the reaction AlH2(CH3)* → AlH(CH3)* + H* on Al-terminated γ-TiAl(110) by RPBE//rev-vdW-DF2 (remark: this method puts whole depositions too far uphill) -> reaction energy (each species adsorbed separately) -0.43 eV
SrAg (Pnma), r2SCAN structure, axes b < c < a by HSE06 -> product ρλ of resistivity and mean free path (constant mean free path, along a) 20.3 ×10⁻¹⁶ Ω m², product ρλ of resistivity and mean free path (constant mean free path, along b) 16.8 ×10⁻¹⁶ Ω m², product ρλ of resistivity and mean free path (constant mean free path, along c) 30.5 ×10⁻¹⁶ Ω m², product ρλ of resistivity and mean free path (constant mean free path, from the conductivity's mean over directions) 21.2 ×10⁻¹⁶ Ω m²
ZrRuSi (P-62m), r2SCAN structure by LAK -> ballistic conductance per area (across the (0001) plane) 0.824 ×10¹⁵ S/m², ballistic conductance per area (across the (10-10) plane) 0.219 ×10¹⁵ S/m², ballistic conductance per area (across the (11-20) plane) 0.217 ×10¹⁵ S/m², ballistic conductance per area (across the (10-11) plane) 0.721 ×10¹⁵ S/m²
beta-Ga2O3 (C2/m), interstitial C, net spin 1 μB at charge +3 and 0 μB at charge +2, in a metastable form at charge +3 by HISS (remark: one charge is never the lowest (negative U); one vibration describes it poorly; the host also self-traps holes; such barriers missed their lab check, and real ones can be far lower) -> classical capture barrier from the configuration-coordinate curves (hole capture at charge +2) 0.07 eV, Marcus capture barrier (hole capture at charge +2) 0.08 eV
RuSi (Pm-3m), O trapped at a vacancy of Ru, O next to 2 Si and 1 Ru, including the vacancy's formation, O taken from O2 gas, removed Ru referred to the pure element by r²SCAN+rVV10 on rescaled r²SCAN geometries (remark: not checked against measurements) -> solution energy (without zero-point energy) 1.15 eV, solution energy (with zero-point energy from r2SCAN) 1.18 eV
wurtzite AlN with 8.33% Zn and 8.33% Si on the cation sublattice, (0001) film, equibiaxial strain -1%, one SQS realization, cell contents Al40Zn4Si4N48 by r²SCAN (remark: not checked against measurements) -> static permittivity perpendicular to c (at fixed strain) 7.98, static permittivity along c (at fixed strain) 9.40
a-InGaZnO4 obtained at a quenching rate of 270 K ps⁻¹, O atom (bonded to 1 In and 3 Zn; 2.80 Å from the defect) at an O vacancy holding two H (charge 0; as two H on metals; the missing O was bonded to 2 In and 2 Zn; nearest metals Zn at 1.8 Å, Zn at 2.0 Å, In at 2.2 Å, Ga at 3.4 Å and Ga at 3.5 Å) by r²SCAN (remark: such values missed their lab check; a learned potential made the glass; includes a lasting rearrangement of the glass; the sign means little, as η is near 1) -> quadrupole coupling C_Q of ¹⁷O -1.20 MHz, field-gradient asymmetry η 0.97
gas-phase reaction AlHI2 → AlI + HI by rev-vdW-DF2//PBE0-D3(BJ) (remark: the same calculation in ωB97M-V missed its lab check) -> reaction enthalpy at 298 K 181.3 kJ/mol
Al3 Ni2 (P-3m1), C bound to the Ni vacancy, C coordinated by 4 Al, vacancy formation energy included, referenced to diamond and elemental Ni by RPBE on rescaled r²SCAN geometries (remark: not checked against measurements) -> solution energy (without zero-point energy) 3.69 eV
non-crystalline In–Ga–Zn oxide with [In]:[Ga]:[Zn] = 2:2:1, In atom (bonded to 6 O at 2.07 to 2.31 Å), undefected host, quenched structure no. 2 by HSE06 on r²SCAN geometries (remark: such values missed their lab check, which had only other elements; a learned potential made the glass) -> quadrupole coupling C_Q of ¹¹⁵In 160 MHz
amorphous SiC:H with a hydrogen content of 42 at.% (simulation cell Si40C44H60), reaction Si-Si + H2 → Si-H + H-Si of one molecule with one Si-Si bond, at one 2.49 Å bond picked for a low product, with the attacked Si bonded to 3 C and 1 Si, and the leaving Si to 1 H, 2 C and 1 Si at angles of 96°, 107° and 119° to the bond, in the product by r²SCAN+rVV10 (remark: the glass is a bond-switching model) -> distance from the attacked Si to the leaving Si 3.85 Å, distance from the attacked Si to the molecule's attacking H 1.47 Å, distance from the molecule's attacking H to the transferred H 2.13 Å, distance from the leaving Si to the transferred H 1.49 Å
InP(001)-(2×2):H, reaction GaCl(g) → GaCl* (adsorption of a growth species), one H on each dimer, 1.39 nm² cell by r²SCAN+rVV10 -> change in the cell's outward dipole (with the molecule adsorbed, from the slab before adsorption) -0.02 e Å
orthorhombic Hf0.5Zr0.5O2 MIM structure with W(001) electrodes, O atom (bonded to 2 Zr at 2.11 to 2.25 Å and 2 Hf at 2.21 to 2.34 Å; 4.3 Å into the orthorhombic Hf0.5Zr0.5O2 from the electrode's outer plane that the polarization points away from) in a stack by PBEsol ΔSCF on r²SCAN geometries (remark: atoms' shifts narrowly missed their lab check; one small model of the interface; the oxide's binding energies are probably too high) -> core-level O 1s binding energy (from the Fermi level, calibrated to one measured line) 531.22 eV
monoclinic (P21/c) HfO2 with Er on 18.8% of the cation sites and compensating vacancies on 4.69% of the O sites, stress-free, one quasi-random Hf26Er6O61 cell by r²SCAN (remark: not checked against measurements) -> shortest edge of the pseudocubic cell 5.183 Å, middle edge of the pseudocubic cell 5.205 Å, longest edge of the pseudocubic cell 5.331 Å
organosilicate glass (SiCOH) with 25% of its bridges as Si-CH2-Si (Si32C16O48H32 model), reaction Si-O + HF → Si-F + H-O of one molecule with one Si-O bond, scissile bond of 1.62 Å chosen to give a low-energy product, attacked Si center 4-fold coordinated by O, departing O 2-fold by Si with a bond angle of 162° by PBE0-D3(BJ) on r²SCAN+rVV10 geometries (remark: the same calculation in r2SCAN+rVV10 missed its lab check on reaction energies; the glass is a bond-switching model) -> reaction energy (from the free gas and the empty glass, negative if favourable) -0.49 eV
bare Ru(0001), reaction [CH3O3S]* + HfCp(NMe2)3 → NMe2* + [CH3O3S]Hf(C5H5)(NMe2)2* (HfCp(NMe2)3 = (cyclopentadienyl)tris(dimethylamido)hafnium) at a full inhibitor layer of methanesulfonic acid (bound by MeSO3H → CH3SO3* + ½ H2; 5.7 per nm²), less one molecule per cell,, 1.57 nm² cell by r²SCAN+rVV10 (remark: not checked against measurements; from a constrained structure, not a true saddle) -> transition-state energy (relative to the separated reactants) 2.35 eV, activation barrier (from the adsorbed state) 3.07 eV
Pca2₁ ZrO2 with 6.25% Al on cation sites, compensated by vacancies on 1.56% of O sites, in-plane lattice fixed to the polar phase's (001) plane at -3% biaxial strain, most stable orientation of this phase, one Zr30Al2O63 special quasirandom structure by LDA (remark: not checked against measurements) -> shortest edge of the pseudocubic cell 4.850 Å, middle edge of the pseudocubic cell 5.034 Å, longest edge of the pseudocubic cell 5.251 Å
hafnium zirconate (P-1), Pb_{Hf}, ordered alloy by DD-RSH-CAM (remark: this charge state isn't settled) -> distance from the Pb atom to its nearest neighbour, O (charge +2) 2.07 Å, displacement of the Pb atom from the lattice site (charge +2) 0.15 Å, distance from the Pb atom to its nearest neighbour, O (charge 0) 2.09 Å, displacement of the Pb atom from the lattice site (charge 0) 0.04 Å, distance from the Pb atom to its nearest neighbour, O (charge -2) 2.24 Å, displacement of the Pb atom from the lattice site (charge -2) 0.13 Å
pristine α-Al2O3(0001), ordered monolayer of the amine C10H6F17N (R-NH2 → RNH2*, R = 1H,1H,2H,2H-perfluorodecyl), areal density 2.04 nm⁻², 2-molecule supercell by BEEF-vdW on rev-vdW-DF2 geometries (remark: this kind of calculation missed its lab check; such changes were mostly too negative) -> change in work function on coating (the step in the vacuum level, with no band bending) -0.85 eV
halfway point of 1/6[11-2] slip on the (111) plane in random fcc Cu0.833Ni0.167, no solute enrichment or depletion by RPBE on r²SCAN geometries (remark: not checked against measurements) -> generalized stacking fault energy 174 mJ/m²
gas-phase reaction Ru(CH2CHCH2)2(cod) → Ru(cyclo[CH2CH2CHCHCH2CHCHCH])(CH2CHCH2) + CH3CHCH2, cod: 1,5-cyclooctadiene by CCSD(T)//PBE0-D3(BJ) (remark: not checked against measurements) -> reaction enthalpy at 298 K 134.4 kJ/mol
gas-phase negative ion formation via e⁻ + SiHF2Cl → SiF2Cl + H⁻ by r²SCAN-D4//ωB97X-D3(BJ) (remark: not checked against measurements) -> thermochemical threshold energy at 0 K 3.24 eV
As2 Ni1 Zr2 (P63/mmc), r2SCAN-relaxed structure by LAK -> ballistic conductance per area (across the (0001) plane) 0.163 ×10¹⁵ S/m², ballistic conductance per area (across the (10-10) plane) 0.164 ×10¹⁵ S/m², ballistic conductance per area (across the (11-20) plane) 0.161 ×10¹⁵ S/m², ballistic conductance per area (across the (10-11) plane) 0.165 ×10¹⁵ S/m²
the second transition state in the aqueous cleavage of the Zr-O bond of Zr(OH)3-OZr(OH)3 (a cluster model of ZrO2) by HF, 3 further explicit waters, etchant at 1 mol/L, a path on which the metal first binds the new group; at this point: Zr-O breaks by B3LYP-D4/C-PCM -> Zr-O distance (bond to the leaving group) 3.184 Å, magnitude of the imaginary frequency 88 cm-1